Computed values

According to r2SCAN meta-GGA, an O atom (bonded to 1 In, 1 Ga and 1 Zn; 2.22 Å from the defect) at interstitial H (charge -1; as a hydroxyl; nearest metals In at 2.5 Å, In at 2.5 Å, In at 2.6 Å, Zn at 2.9 Å and Ga at 3.1 Å) in amorphous InGaZnO4 (remark: not checked against measurements; a learned potential made the glass; metals trap two of the electrons, and in HSE06 such forms are almost never as stable as charge +1; includes a lasting rearrangement of the glass; without the cell's charged background, about 0.2 eV higher per unit of positive charge; with the core hole its sign may differ) has an O 1s BE shift (initial state only) vs. mean O BE of the defect-free film of -0.06 eV and an initial-state O 1s core-level shift (CLS) from the same atom's binding energy in the pristine structure of 0.39 eV.